Computed values

formula	method	spacing [Å]
Ta(110) on TiO2(001) (anatase structure)	r2SCAN+rVV10	1.17
Al(001)/rock salt-type NbN(001) interface	r2SCAN+rVV10	2.31
Na(110)/Li-terminated γ-LiAlO2-type LiAlO2(101) interface	r2SCAN+rVV10	1.27
Cd(0001) on LiYF4(112) (scheelite structure)	r2SCAN+rVV10	2.69